{"formula": "gaseous CH3I", "case": "10 Pa in 100 Pa N2", "xc": "unimolecular rate theory on CCSD(T)//PBE0-D3(BJ)", "remark": "the same calculation in ωB97M-V missed its lab check on main-group rates", "log10(k_max / s⁻¹) for total one-step unimolecular decomposition at 100 °C, with k_max an upper bound": -20.0, "log10(k_max / s⁻¹) for total one-step unimolecular decomposition at 200 °C, with k_max an upper bound": -13.4, "log10(k_max / s⁻¹) for total one-step unimolecular decomposition at 300 °C, with k_max an upper bound": -9.1, "log10(k_max / s⁻¹) for total one-step unimolecular decomposition at 400 °C, with k_max an upper bound": -6.1, "lower bound on the temperature at which the total one-step unimolecular decomposition rate reaches 0.01 s⁻¹ [°C]": 620}
{"formula": "CO* → C* + O* on O-precovered Ru(10-15) (14.8 O/nm²)", "case": "simulation cell of 1.35 nm² in the surface plane", "xc": "harmonic transition-state theory on RPBE//rev-vdW-DF2", "remark": "the surface itself rearranges; the layer rearranges into a higher form than its reference, and a lower one may exist; the barrier may be too high, as the path starts above the reactants' lowest state; the search may have missed a lower arrangement of the layer", "log10 of the reverse rate constant in s⁻¹ at 300 °C, per site at unit coverages": 8.8}
{"formula": "Co_3/SiO2(101) (α-cristobalite, 4.9 Si-CH3 nm⁻²)", "case": "putative global minimum, unreacted with the surface", "xc": "rev-vdW-DF2", "remark": "the same calculation in r2SCAN+rVV10 missed its lab check; an atom lies within the surface; rests on an intact structure that is metastable against reacting with the surface; a cluster reacted with the surface in this method; the flat form isn't level", "binding energy per atom relative to isolated adatoms (positive = bound) [eV]": 1.66, "detachment energy of one atom to an isolated adatom [eV]": 2.27, "E/atom above the bulk metal [eV]": 3.17, "cohesive energy per atom of the adsorbed cluster, including its bonding to the surface, vs. free atoms (positive = bound) [eV]": 2.00}
{"formula": "gas-phase electron-impact dissociative ionization Nb(OH) + e⁻ → Nb⁺ + OH + 2e⁻", "xc": "ωB97M-V//ωB97X-D3(BJ)", "remark": "not checked against measurements; an atom's spin-orbit lowering may be too small", "thermochemical onset at 0 K [eV]": 11.29}